Computed values

TiRuAs2O8 (space group Amm2) was studied in SevenNet-0 (machine-learned potential), where its average volume per atom equals 12.9 Å³/atom.
Within PET-MAD-S 1.6 (machine-learned potential), BaMg2Si2O7 (space group C2/c, no. 15) ((001) in-plane biaxial strain of +3%) is found to have an E_strained − E_unstrained of 5.796 meV per atom and a mean in-plane stress σ∥ (positive = tensile) of 2.005 GPa.
Tl4MnPbF12 (space group R-3m) (at 6 GPa) was studied in vdW-DF-cx, where its average volume per atom equals 14.7 Å³/atom.
TaTiNb4Ge4 (space group P4/m, no. 83) was studied in r2SCAN, where its average volume per atom equals 16.5 Å³/atom.